DFT-PBEsol predicts that the (100) surface of Ti2Nb5Mo (I4/mmm) (11.4 Å film) has an electron work function of 4.63 eV.
DFT-r2SCAN gives Pt2Al (Pnma) a bulk modulus B of 224 GPa.
DFT-PBEsol gives the neutral selenium vacancy (site 2 of 2) in Cr2 Ge1 Mn1 Se6 (R3, No. 146) (30-atom host supercell) a density of electronic states g(E) within roughly 0.4 eV on either side of the Fermi level of 0.460 states/eV per atom, a spin polarization near the Fermi level of 32.76 %, a net magnetic moment of the simulation cell (spin only) of 29 μB and a largest atomic spin magnetic moment of 3.586 μB.
mBEEF gives Hg2 Mg2 S3 Se1 (Pm, No. 6) (remark: doubtful) a harmonic average of the effective mass of holes over crystal directions of 0.701 m_e.
mBEEF gives a ruthenium dopant on a germanium site in germanium disulphide (GeS<sub>2</sub>) (P4<sub>2</sub>/nmc, No. 137) (1-in-8 replacement) a calculated E<sub>gap</sub> (HOMO-LUMO) of 0.000 eV.
DFT-PBEsol gives a silicon dopant on an aluminum site in Al2 Fe1 Ru1 (Fm-3m, No. 225) (1-in-16 replacement) a density of electronic states g(E) within roughly 0.4 eV on either side of the Fermi level of 0.989 states/eV per atom, a spin polarization near the Fermi level of -46.64 %, a net magnetic moment of the simulation cell (spin only) of 8.081 μB and a largest atomic spin magnetic moment of 1.386 μB.
TM gives Cd3 Mg2 S1 Te4 (R3m, No. 160) an average electron effective mass of 0.14 m_e.
HSE06+D3(BJ) gives a sheet of GeBiTe3 (P-31m) (4 layers) a calculated lowest direct bandgap of 1.054 eV and a harmonic average of the effective mass of holes over crystal directions of 0.797 m_e.